First-principles data

With ωB97M-V/SMD//B3LYP-D4 with no outer waters, we obtain for aqueous [CeF4(H2O)3]⁻ (distorted capped trigonal prismatic, doublet) an intrinsic atomic orbital charge on Ce of 1.41 e, a mean intrinsic atomic orbital charge per F ligand of -0.64 e, a mean intrinsic atomic orbital charge per water ligand of 0.05 e, an intrinsic atomic orbital charge on the most positive H of 0.417 e and a spin population on Ce of 1.00.
Calculations on aqueous [Ce(C4H5O6)(H2O)6]²⁺ (square antiprismatic, doublet, ligand bound by 1 alcohol OH and 1 carboxyl O, protonated at alcohol O, carboxyl O and coordinated alcohol O; ligand, in any protonation state: L-tartrate) with ωB97M-V/SMD//B3LYP-D4 with no outer waters yield an intrinsic atomic orbital charge on Ce of 1.52 e, an intrinsic atomic orbital charge on the L-tartrate ligand of -0.48 e, a mean intrinsic atomic orbital charge per water ligand of 0.16 e, an intrinsic atomic orbital charge on the most positive H of 0.435 e and a spin population on Ce of 1.00.